First-principles data

CaMg$_2$ (P6$_3$/mmc); r²SCAN; resistivity at 300 K of a square wire 8 nm wide in r2SCAN: 27.6 μΩ cm; product of density and phonon-limited resistivity at 300 K: 21.1 μΩ cm g/cm³
Sc$_3$O$_4$ (Cmcm); r²SCAN; resistivity at 300 K of a square wire 8 nm wide in r2SCAN: 39.4 μΩ cm
CaYAlSi$_2$ (Pnma); r²SCAN; resistivity at 300 K of a square wire 8 nm wide in r2SCAN: 53.1 μΩ cm
Zr3C2N (P-3m1); r²SCAN; resistivity at 300 K of a square wire 8 nm wide in r2SCAN: 28.0 μΩ cm
pyrite-type rhodium ditelluride; r²SCAN; resistivity at 300 K of a square wire 8 nm wide in r2SCAN: 67.3 μΩ cm
LiScPt (Cmcm); r²SCAN; resistivity at 300 K of a square wire 8 nm wide in r2SCAN: 55.4 μΩ cm
Sn$_4$Sb$_3$ (R$\bar{3}$m); r²SCAN; resistivity at 300 K of a square wire 8 nm wide in r2SCAN: 31.5 μΩ cm
Lu4Sc4OsIr7 (P-43m); r²SCAN; resistivity at 300 K of a square wire 8 nm wide in r2SCAN: 27.4 μΩ cm
Hf$_3$BSe$_2$ (P6$_3$/mmc); r²SCAN; resistivity at 300 K of a square wire 8 nm wide in r2SCAN: 27.6 μΩ cm
Sc4GeS3 (P4/mmm); r²SCAN; resistivity at 300 K of a square wire 8 nm wide in r2SCAN: 50.6 μΩ cm
CaC$_6$ (P6/mmm); r²SCAN; resistivity at 300 K of a square wire 8 nm wide in r2SCAN: 25.5 μΩ cm
Al2Cu2Dy (#139); r²SCAN; resistivity at 300 K of a square wire 8 nm wide in r2SCAN: 20.5 μΩ cm